Computed values

heavily As-doped In$_{2}$O$_{3}$ (Ia-3) with 3.12% substitution on the In sublattice (9.5×10²⁰ cm⁻³) (periodic array of neutral dopants, site beside 6 O, at the undoped r2SCAN lattice, site symmetry 1, no spin-orbit coupling) was studied in DFT-r2SCAN (remark: not checked against measurements; another form is close in energy, and other methods may prefer it), where its calculated mean energy of the second-lowest impurity band in the gap (above the valence band edge) equals 1.27 eV, its calculated bottom of the second-lowest impurity band in the gap (above the valence band edge) equals 0.96 eV, its calculated top of the second-lowest impurity band in the gap (above the valence band edge) equals 1.33 eV, its filling of the second-lowest impurity band in the gap equals 100 %, its share on As of the second-lowest impurity band in the gap equals 24 % and its share on As's neighbors of the second-lowest impurity band in the gap equals 56 %.